Calculated properties

compound  space group  system  method  remark  result
Hf2ZrSb  Cmcm  -  r2SCAN  -  elastic constant C44 16.4 GPa
TeSO5  P-1  holes  r2SCAN with spin–orbit coupling  The holes are so heavy that they may hop rather than move in bands, which the calculation assumes  maximum PF/τ at 900 K 3.1 ×10¹⁰ W/(m K² s)
CuInTeS  Cc  neutral In vacancy, In-rich  r2SCAN+rVV10  -  formation energy of the unrelaxed defect 3.01 eV
ordered Ca2Ge0.5Si0.5  R-3m, rhombohedral  -  HSE06 with spin–orbit coupling  -  intrinsic conductivity per unit relaxation time (σ/τ) at T = 600 K 0.0022 ×10¹⁸ per Ω m s; intrinsic conductivity per unit relaxation time (σ/τ) at T = 900 K 0.089 ×10¹⁸ per Ω m s
LaCuTeS  P2_1/c, monoclinic  -  r2SCAN  -  effective mass of the hole polaron 0.60 m_e
ScWN3  P2_1/m, monoclinic  W antisite on the Sc site, in equilibrium with the competing phases the host would decompose into  r2SCAN with HSE06 band edges  -  defect formation energy at mid-gap 0.15 eV
La5Ru2Au  I4/mcm, tetragonal  -  r2SCAN  -  electric field gradient (EFG) V_zz at gold nuclei -10.6 ×10²¹ V/m²; asymmetry parameter of the electric field gradient at Au 0.00
V5Mn4Fe  P4/mmm, tetragonal  -  r2SCAN with spin–orbit coupling  -  orbital contribution to the Fe magnetic moment with spins oriented along the c axis 0.042 μB; orbital moment of Fe for a-axis magnetisation 0.041 μB
CoAuS2  P6_3/mmc, hexagonal  holes in the valence band  r2SCAN with spin–orbit coupling  The undoped crystal's own electrons and holes change the coefficient by 10 μV/K or more up to 10¹⁹ per cm³ at 600 K and up to 10²⁰ at 900 K, and the second set's often at heavier doping and lower temperature too. Those values, of which some even have their sign reversed, hang on the gap, and on giving electrons and holes the same relaxation time. r2SCAN usually makes a gap too narrow. HSE06 gives these bands a gap of 1.17 eV  maximum PF/τ at 900 K 33 ×10¹⁰ W/(m K² s)
CaAgSeF  P4/nmm, tetragonal  -  HSE06 with spin–orbit coupling  -  intrinsic conductivity per unit relaxation time (σ/τ) at T = 900 K 3.6e-05 ×10¹⁸ per Ω m s
La3NiIr  C2/m, monoclinic  193Ir Mössbauer parameters  r2SCAN  -  Ir Mössbauer ΔE_Q -2.86 mm/s; electric field gradient (EFG) V_zz at iridium nuclei -17.9 ×10²¹ V/m²; asymmetry parameter of the electric field gradient at Ir 0.48
Hf3Ni4Bi4  I-42m, tetragonal  N replacing Bi, 4c (0, 0.5, 0)  HSE06  further charges may be stable  (-2/-1) thermodynamic transition level above the valence band edge 0.26 eV; (-2/-1) thermodynamic transition level below the conduction band edge 0.30 eV
ordered K1.5Na0.5RhO3  C2/m, monoclinic  -  HSE06  -  max. abs. magnetic moment per Rh atom (within atomic spheres) 0.59 μB; max. abs. magnetic moment per O atom (within atomic spheres) 0.11 μB
TaFePd14  P4/mmm, tetragonal  -  r2SCAN with spin–orbit coupling  -  MAE density -0.42 MJ/m³; magnetic anisotropy ΔE -0.62 meV per magnetic atom
Pd5InSe  P4/mmm, tetragonal  neutral In vacancy defect, in the indium-rich limit  r2SCAN  ends as Pd on In's site, 4.9 Å from a vacancy of Pd  formation enthalpy 2.63 eV
ordered Cd0.2Zn0.8O  I-4m2, tetragonal  F replacing O, defect at 4f (0, 0.5, 0.06), synthesis conditions under which it forms most readily  r2SCAN with HSE06 band edges  further charges may be stable  formation energy at the VBM for charge state 0 0.26 eV
SrNb2O4  Pbcm, orthorhombic  O vacancy defect, 4d site at (0.49, 0.65, 0.25)  r2SCAN with HSE06 band edges  further charges may be stable  (-1/0) thermodynamic transition level below the conduction band edge 0.42 eV
Te(10-10) with a NbP(001) overlayer  -  -  r2SCAN+rVV10 with HSE06 band edges  this method failed a lab check: a barrier's change between two metals on one substrate  Schottky barrier to the valence band 0.11 eV
Tl3Nd2NpS6  C2/m, monoclinic  -  r2SCAN+rVV10  4f levels left out  heat of formation with spin-orbit effects included -1.566 eV atom⁻¹
Sr3Au6Sn2Si  P-3m1, trigonal  -  r2SCAN  -  electric field gradient (EFG) V_zz at gold nuclei -31.0 ×10²¹ V/m²; asymmetry parameter of the electric field gradient at Au 0.20; magnitude of e²qQ/h at the Au site 410 MHz; highest ν_NQR(Au) 206 MHz
amorphous Sb36Se64  -  -  r2SCAN  -  static relative permittivity 20.784
Cr5As4  I4/m, tetragonal  -  r2SCAN with spin–orbit coupling  -  orbital contribution to the As magnetic moment with spins oriented along the c axis 0.002 μB; orbital moment of As for a-axis magnetisation 0.003 μB
Y3Al3Si  Imm2, orthorhombic  -  r2SCAN  -  (ρλ)_max (worst transport axis) 68.6 ×10⁻¹⁶ Ω m²
Zr2CoZn3  R-3m, rhombohedral  -  r2SCAN with spin–orbit coupling  -  MAE density 0.097 MJ/m³; magnetic anisotropy ΔE 0.058 meV per magnetic atom